CrPt<sub>5</sub> in Amm2, no. 38, molybdenum-for-chromium substitution (MoCr), 1 in 6 / PET-OMat-S (machine-learned potential) / substitutional energy -0.6 eV
Na2MgAlF7 in Imma, O substituting for F (next to 1 Al), 1 in 28 / r2SCAN / substitutional energy 4.0 eV
ilmenite CdTiO3 in R-3 / HSE06 / calculated density 5.837 g/cm³ / mean distance to the closest neighbouring atom 1.949 angstrom / lattice parameter a 5.241 angstrom / length of lattice vector c 14.94 angstrom / mean Ti–neighbor distance (6 nearest neighbors) 1.976 angstrom; vs experimental value: density 5.8 g/cm³ (ilmenite), a = 5.248, c = 14.906 Å (ilmenite, low-temperature form)
pyrite-type GeN<sub>2</sub>, silicon-for-nitrogen substitution (SiN), 1 in 16 / r2SCAN+D3(BJ) (remark: doubtful: it includes the strain energy of another functional's geometry) / substitutional energy 4.5 eV
Fe2Pd6Au in Fmmm / MACE-MPA-0 (machine-learned potential) / minimum optical phonon frequency ω<sub>min</sub> at the Γ point (imaginary modes negative) 84.05 cm-1
ordered Hf<sub>0.5</sub>Zr<sub>0.5</sub>WAg in Imma, no. 74 / HISS / computed band gap 0.0 eV
Mo2V2S3Se5 in Pm, Ta substituting for V (site 2 of 2), 1 in 4 / LDA (remark: doubtful: it includes the strain energy of another functional's geometry) / substitutional energy -0.3 eV
SnPt3S4Se4 in P3m1, neutral S-on-Pt antisite (site 2 of 3), 48-atom cell / PBEsol / computed occupied-unoccupied gap 0.000 eV
PtPdNi2 in R3m, (11-20) surface, 6.7 Å film / PBEsol / work function φ 4.8 eV
Na<sub>2</sub>LiTaS<sub>4</sub> in P-42m, no. 111, tungsten-for-tantalum substitution (WTa), 1 in 4 / r2SCAN / cell spin magnetic moment 1 Bohr magnetons / highest spin magnetic moment among all atomic sites 0.639 Bohr magnetons
WMo2Ru3 in P-6m2, (11-20) surface, 8.2 Å film / r2SCAN+SOC / work function φ 4.2 eV
L12 TiRh<sub>3</sub>, tungsten-for-titanium substitution (WTi), 1 in 8 / MS0 (remark: doubtful: it includes the strain energy of another functional's geometry) / substitutional energy 1.1 eV
VAlO3 in P21/m / vdW-DF2 (remark: not the ground state; doubtful: the gap is so narrow that the bands may be inverted) / m<sub>e</sub>* 1.67 m₀
TaMoN in P4/nmm, no. 129, antimony-for-molybdenum substitution (SbMo), 12.5% Sb / r2SCAN / lattice parameter a 3.063 angstrom / length of lattice vector c 8.021 angstrom / mean distance between the dopant and the closest atom 2.615 angstrom / ΔV/V (per-atom volumes) 1.710 %
MnRh<sub>4</sub>NiGa<sub>2</sub> in P4/mmm, no. 123 / PBEsol / lattice parameter a 4.205 angstrom / length of lattice vector c 5.909 angstrom
Mg<sub>2</sub>Au<sub>4</sub>AgAl in R-3m, no. 166, (11-20) face, 11.4 Å film / PBEsol / density of states within about 0.2 eV of the Fermi energy 0.315 states/eV per atom
ZrNi<sub>2</sub>Te<sub>3</sub> in P2<sub>1</sub>/m, no. 11 / BEEF-vdW / volume per atom 25 Å3/atom
orthorhombic KCN in Pmmn, no. 59, oxygen-for-nitrogen substitution (ON), 1 in 8 / HSE06 / computed width of the largest electronic gap close to E<sub>F</sub> 4.569 eV / computed occupied-unoccupied gap 1.885 eV / cell spin magnetic moment 1 Bohr magnetons / highest spin magnetic moment among all atomic sites 0.187 Bohr magnetons
GaIn<sub>3</sub>N<sub>3</sub>As in Pm, no. 6 / r2SCAN+rVV10 / reflectance R at λ = 589 nm 25.05 % / RI at 589 nm 2.948 / optical extinction coefficient at a wavelength of 589 nm 0.385 / RI at 193 nm 2.068 / optical extinction coefficient at a wavelength of 193 nm 1.722
Y3C in R-3m / r2SCAN / density of states within about 0.2 eV of the Fermi energy 1.099 states/eV per atom / mean carrier speed at the Fermi energy 1.785 10⁵ m/s
LaRuIn<sub>5</sub> in P4/mmm, no. 123, neutral lanthanum vacancy (VLa), 28-atom cell, from the pure elements / r2SCAN+SOC / energy of formation 3.5 eV
Li2MgSi in F-43m, neutral Mg vacancy, 64-atom cell / LAK (remark: doubtful: the moment doesn't fit the electron count, so bands are partly filled on this k-mesh) / computed width of the largest electronic gap close to E<sub>F</sub> 0.366 eV / computed occupied-unoccupied gap 0.000 eV
MgZn<sub>5</sub>S<sub>5</sub>Se in P3m1, no. 156, neutral zinc vacancy (VZn) (site 5 of 5), 36-atom cell, from the pure elements / MACE-MPA-0 (machine-learned potential) / energy of formation 3.8 eV
NaScBi<sub>2</sub>O<sub>6</sub> in R3, no. 146 / r2SCAN+D3(BJ) (remark: doubtful) / computed width of the largest electronic gap close to E<sub>F</sub> 2.195 eV